Simulation summary

compound & space group & functional & avg. distance from O to its 3 NNs [Å] & avg. distance from S to its 3 NNs [Å] \\
\hline
Ir$_{2}$Cu$_{2}$SO$_{5}$ & Cm, No. 8 & r2SCAN meta-GGA & 1.997 & 2.200 \\
Al8C2S7O & Cm & HSE06 hybrid DFT & 1.893 & 2.282 \\